With PBEsol, we obtain for CuIn2AsS2 in I-4m2 an elastic constant C44 of 32.64 GPa, a Poisson's ratio (Voigt–Reuss–Hill average) of 0.334, a longitudinal wave velocity of the polycrystalline aggregate of 4.410 km/s, an isotropic aggregate VS of 2.200 km/s and an elastic-constant Debye temperature TD of 258.1 K.
With PET-MAD-S 1.6 (machine-learned potential), we obtain for Sn2SiGe3 in P3m1 an elastic constant C44 of 27.95 GPa, a Poisson's ratio (Voigt–Reuss–Hill average) of 0.279, an empirically predicted hardness HV of 4.487 GPa, a longitudinal wave velocity of the polycrystalline aggregate of 4.369 km/s, an isotropic aggregate VS of 2.421 km/s and an elastic-constant Debye temperature TD of 269.7 K.
Calculations on ZnCdHg2Te4 in P-42m with PBEsol yield an elastic constant C44 of 21.89 GPa, a Poisson's ratio (Voigt–Reuss–Hill average) of 0.340, a longitudinal wave velocity of the polycrystalline aggregate of 3.042 km/s, an isotropic aggregate VS of 1.499 km/s and an elastic-constant Debye temperature TD of 156.7 K.
With PET-OMat-S (machine-learned potential), we obtain for La2GaFeO6 in R-3 (remark: not the ground state) an elastic constant C44 of 69.78 GPa, a Poisson's ratio (Voigt–Reuss–Hill average) of 0.301, a longitudinal wave velocity of the polycrystalline aggregate of 6.121 km/s, an isotropic aggregate VS of 3.264 km/s and an elastic-constant Debye temperature TD of 469.7 K.
With PET-OMAD-S (machine-learned potential), we obtain for CsLiPtF6 in P312 an elastic constant C44 of 11.63 GPa, a Poisson's ratio (Voigt–Reuss–Hill average) of 0.315, a longitudinal wave velocity of the polycrystalline aggregate of 2.859 km/s, an isotropic aggregate VS of 1.485 km/s and an elastic-constant Debye temperature TD of 189.7 K.
With rigid-ion Morse (force field), we obtain for strontium zinc oxide in P3_121 an elastic constant C44 of 26.30 GPa, a Poisson's ratio (Voigt–Reuss–Hill average) of 0.364, a longitudinal wave velocity of the polycrystalline aggregate of 4.933 km/s, an isotropic aggregate VS of 2.278 km/s and an elastic-constant Debye temperature TD of 306.7 K.
With PET-OMat-S (machine-learned potential), we obtain for Hg8S6SeTe in R3m an elastic constant C44 of 13.48 GPa, a Poisson's ratio (Voigt–Reuss–Hill average) of 0.350, a longitudinal wave velocity of the polycrystalline aggregate of 2.982 km/s, an isotropic aggregate VS of 1.433 km/s and an elastic-constant Debye temperature TD of 156.9 K.
With PET-OMat-S (machine-learned potential), we obtain for MgSn4Se5 in R-3m an elastic constant C44 of 35.91 GPa, a Poisson's ratio (Voigt–Reuss–Hill average) of 0.298, a longitudinal wave velocity of the polycrystalline aggregate of 3.776 km/s, an isotropic aggregate VS of 2.025 km/s and an elastic-constant Debye temperature TD of 225.8 K.
With PET-OMAD-S (machine-learned potential), we obtain for Ga4BNP4 in R3m an elastic constant C44 of 51.56 GPa, a Poisson's ratio (Voigt–Reuss–Hill average) of 0.264, an empirically predicted hardness HV of 8.615 GPa, a longitudinal wave velocity of the polycrystalline aggregate of 6.421 km/s, an isotropic aggregate VS of 3.635 km/s and an elastic-constant Debye temperature TD of 473.3 K.
Calculations on Mg2In2Se5 in P-3m1 with PET-MAD-S 1.6+D3(BJ) (machine-learned potential) yield an elastic constant C44 of 12.02 GPa and a Poisson's ratio (Voigt–Reuss–Hill average) of 0.305.
Calculations on Zr2Nb5 in R-3m with SevenNet-l3i5 (machine-learned potential) (remark: doubtful: it relaxed to a cell whose proportions differ from the given one's by over 8%) yield an elastic constant C44 of 30.62 GPa, a Poisson's ratio (Voigt–Reuss–Hill average) of 0.406, a longitudinal wave velocity of the polycrystalline aggregate of 4.670 km/s, an isotropic aggregate VS of 1.854 km/s and an elastic-constant Debye temperature TD of 231.4 K.
Calculations on Y2MgAl in P4/mmm with PET-OMAD-S (machine-learned potential) yield an elastic constant C44 of 50.55 GPa, a Poisson's ratio (Voigt–Reuss–Hill average) of 0.283, a longitudinal wave velocity of the polycrystalline aggregate of 4.644 km/s, an isotropic aggregate VS of 2.554 km/s and an elastic-constant Debye temperature TD of 291.7 K.
With rVV10, we obtain for Hf2TiSe6 in P-3m1 an elastic constant C44 of 11.85 GPa and a Poisson's ratio (Voigt–Reuss–Hill average) of 0.238.
Calculations on Ti3Zn2Al in P4/mmm with PET-OMat-S (machine-learned potential) yield an elastic constant C44 of 95.47 GPa, a Poisson's ratio (Voigt–Reuss–Hill average) of 0.298, a longitudinal wave velocity of the polycrystalline aggregate of 5.642 km/s, an isotropic aggregate VS of 3.024 km/s and an elastic-constant Debye temperature TD of 401.1 K.
Calculations on BaCa2LaNi in P4/mmm with MACE-MPA-0 (machine-learned potential) yield an elastic constant C44 of 14.32 GPa, a Poisson's ratio (Voigt–Reuss–Hill average) of 0.287, a longitudinal wave velocity of the polycrystalline aggregate of 3.176 km/s, an isotropic aggregate VS of 1.736 km/s and an elastic-constant Debye temperature TD of 172.8 K.
Calculations on CaAl2B2O7 in R32 with MACE-MPA-0 (machine-learned potential) yield an elastic constant C44 of 17.21 GPa, a Poisson's ratio (Voigt–Reuss–Hill average) of 0.338, a longitudinal wave velocity of the polycrystalline aggregate of 7.937 km/s, an isotropic aggregate VS of 3.930 km/s and an elastic-constant Debye temperature TD of 551.9 K.
Calculations on VCoSi in F-43m with PBEsol yield an elastic constant C44 of 118.2 GPa, a Poisson's ratio (Voigt–Reuss–Hill average) of 0.273, a longitudinal wave velocity of the polycrystalline aggregate of 7.776 km/s, an isotropic aggregate VS of 4.347 km/s and an elastic-constant Debye temperature TD of 615.1 K.
Calculations on SrRuFeB2 in I-4m2 with SevenNet-l3i5 (machine-learned potential) yield an elastic constant C44 of 28.95 GPa, a Poisson's ratio (Voigt–Reuss–Hill average) of 0.294, a longitudinal wave velocity of the polycrystalline aggregate of 4.953 km/s, an isotropic aggregate VS of 2.674 km/s and an elastic-constant Debye temperature TD of 357.6 K.
Calculations on IrCu3 in P63/mmc with MACE-MPA-0 (machine-learned potential) yield an elastic constant C44 of 39.48 GPa, a Poisson's ratio (Voigt–Reuss–Hill average) of 0.365, a longitudinal wave velocity of the polycrystalline aggregate of 4.311 km/s, an isotropic aggregate VS of 1.988 km/s and an elastic-constant Debye temperature TD of 286.3 K.
Calculations on BaPdZnGa in R3m with PET-MAD-S 1.6 (machine-learned potential) yield an elastic constant C44 of 13.02 GPa, a Poisson's ratio (Voigt–Reuss–Hill average) of 0.335, a longitudinal wave velocity of the polycrystalline aggregate of 3.538 km/s, an isotropic aggregate VS of 1.764 km/s and an elastic-constant Debye temperature TD of 203.2 K.
Calculations on HfRhCuAl in F-43m with HSE06 yield an elastic constant C44 of 49.27 GPa, a Poisson's ratio (Voigt–Reuss–Hill average) of 0.388, a longitudinal wave velocity of the polycrystalline aggregate of 4.678 km/s, an isotropic aggregate VS of 2.004 km/s and an elastic-constant Debye temperature TD of 272.0 K.
Calculations on MnRh4 in I4/m with PET-OMat-S (machine-learned potential) (remark: not the ground state) yield an elastic constant C44 of 144.2 GPa, a Poisson's ratio (Voigt–Reuss–Hill average) of 0.212, a longitudinal wave velocity of the polycrystalline aggregate of 5.213 km/s, an isotropic aggregate VS of 3.151 km/s and an elastic-constant Debye temperature TD of 431.9 K.
Calculations on Tl2Ga2Se3Te in R3m with SevenNet-l3i5+D3(BJ) (machine-learned potential) yield an elastic constant C44 of 4.15 GPa and a Poisson's ratio (Voigt–Reuss–Hill average) of 0.344.
Calculations on FeNbF6 in Fm-3m with PBEsol yield an elastic constant C44 of 13.69 GPa, a largest on-site spin moment of 3.454 μB, a Poisson's ratio (Voigt–Reuss–Hill average) of 0.349, a longitudinal wave velocity of the polycrystalline aggregate of 6.025 km/s, an isotropic aggregate VS of 2.901 km/s and an elastic-constant Debye temperature TD of 385.8 K.
Calculations on TaCoGe in P4/nmm with MACE-MPA-0 (machine-learned potential) yield an elastic constant C44 of 38.04 GPa, a Poisson's ratio (Voigt–Reuss–Hill average) of 0.356, a longitudinal wave velocity of the polycrystalline aggregate of 4.827 km/s, an isotropic aggregate VS of 2.281 km/s and an elastic-constant Debye temperature TD of 314.0 K.
Calculations on CdHg3Sb4As4 in R3m with PET-OMat-S (machine-learned potential) (remark: doubtful: it relaxed to a cell whose proportions differ from the given one's by over 8%) yield an elastic constant C44 of 6.99 GPa, a highest Γ-point phonon frequency of the simulation cell of 219.6 1/cm, a ΔE_mix vs. R3m HgSbAs and R3m CdSbAs of 10.20 meV atom⁻¹, a Poisson's ratio (Voigt–Reuss–Hill average) of 0.274, a longitudinal wave velocity of the polycrystalline aggregate of 2.040 km/s and an isotropic aggregate VS of 1.138 km/s.
Calculations on Zr3CuGa5 in P-62m with PET-OMat-S (machine-learned potential) yield an elastic constant C44 of 73.57 GPa, a Poisson's ratio (Voigt–Reuss–Hill average) of 0.281, a longitudinal wave velocity of the polycrystalline aggregate of 4.920 km/s, an isotropic aggregate VS of 2.716 km/s and an elastic-constant Debye temperature TD of 347.8 K.
With PBEsol+D3(BJ)-ATM, we obtain for Ca3PBr3 in Pm-3m an elastic constant C44 of 18.92 GPa, a Poisson's ratio (Voigt–Reuss–Hill average) of 0.236, a longitudinal wave velocity of the polycrystalline aggregate of 4.838 km/s, an isotropic aggregate VS of 2.843 km/s and an elastic-constant Debye temperature TD of 313.3 K.
With PET-OMat-S (machine-learned potential), we obtain for BaAgIn6 in P4/mmm an elastic constant C44 of 18.50 GPa, a Poisson's ratio (Voigt–Reuss–Hill average) of 0.320, a longitudinal wave velocity of the polycrystalline aggregate of 2.868 km/s, an isotropic aggregate VS of 1.476 km/s and an elastic-constant Debye temperature TD of 160.3 K.
Calculations on silver cyanide in P6mm with optB88-vdW (remark: doubtful: it relaxed to a cell whose proportions differ from the given one's by over 8%) yield an elastic constant C44 of -0.62 GPa.
With PET-OMat-S (machine-learned potential), we obtain for Ga7NP3Bi3 in R3m an elastic constant C44 of 18.29 GPa, a Poisson's ratio (Voigt–Reuss–Hill average) of 0.373, a longitudinal wave velocity of the polycrystalline aggregate of 3.300 km/s, an isotropic aggregate VS of 1.485 km/s and an elastic-constant Debye temperature TD of 171.7 K.
Calculations on CaMgPCl in R-3m with PET-OMAD-S+D3(BJ) (machine-learned potential) yield an elastic constant C44 of 29.75 GPa, a Poisson's ratio (Voigt–Reuss–Hill average) of 0.245, a longitudinal wave velocity of the polycrystalline aggregate of 5.438 km/s, an isotropic aggregate VS of 3.160 km/s and an elastic-constant Debye temperature TD of 372.6 K.